Simulation summary

silicon, complex of a substitutional gold impurity and an interstitial carbon atom, spin-1/2 center with charge -2, near-Cs symmetry by PBEsol on HSE06 geometries (remark: another electronic state than HSE06's) => net spin on all the Au atoms 0.11 electrons, net spin on all the C atoms 0.04 electrons, net spin on all the Si atoms 0.86 electrons